Computed values

## tetragonal Co2Mn4SiSn (space group P-4m2)
r²SCAN results
density of states within about 0.4 eV of the Fermi energy: 0.819 states/eV per atom
spin polarization near EF: -42.80 %
largest on-site spin moment: 3.298 μB

## tetragonal RhSi2V5 (space group P-4m2), neutral v(V) defect (site 1 of 2), 32-atom supercell
DFT-LDA results
density of states within about 0.4 eV of the Fermi energy: 0.796 states/eV per atom

## La3Y3ScSe8 (space group R-3m), neutral La vacancy, 30-atom cell
r²SCAN results
density of states within about 0.4 eV of the Fermi energy: 0.429 states/eV per atom

## tetragonal CoIn2Sc3 (space group P4/mmm)
r²SCAN results
density of states within about 0.4 eV of the Fermi energy: 0.402 states/eV per atom
spin polarization near EF: 3.91 %
largest on-site spin moment: 1.584 μB

## monoclinic As2In5Sb3 (space group C2/m)
GGA-PBEsol results
density of states within about 0.4 eV of the Fermi energy: 0.496 states/eV per atom

## orthorhombic SiSr4Zn3 (space group Pmm2)
r²SCAN results
density of states within about 0.4 eV of the Fermi energy: 0.691 states/eV per atom

## Mn5Si3-type Si3Zr5, Sn(Si) defect, on 1 of 12 sublattice sites
HSE results
density of states within about 0.4 eV of the Fermi energy: 0.382 states/eV per atom

## tetragonal N4V3W3 (space group P4mm), neutral v(W) defect (site 3 of 3), 40-atom supercell
HSE12 results
density of states within about 0.4 eV of the Fermi energy: 0.308 states/eV per atom

## hcp silver, Hf(Ag) defect, on 1 of 36 sublattice sites
HSE results
density of states within about 0.4 eV of the Fermi energy: 0.268 states/eV per atom

## Co2Ga2Sn (space group P-3m1), Si substituting for Ga, 8.33% Si
r²SCAN results
density of states within about 0.4 eV of the Fermi energy: 0.644 states/eV per atom

## orthorhombic AlCd2Ir21 (space group Immm)
HSE results
density of states within about 0.4 eV of the Fermi energy: 0.592 states/eV per atom

## cubic Sc7Y (space group Fm-3m), La(Y) defect, on 1 of 4 sublattice sites
r2SCAN+SOC results
density of states within about 0.4 eV of the Fermi energy: 1.732 states/eV per atom